Compound  Symmetry  Case  Method  off-centre shift of zirconium relative to the lattice site [Å]
4H-SiC  P63mc  Zr on Si's site, 4H polytype, quasi-cubic (k) Si site, neutral  r2SCAN  0.07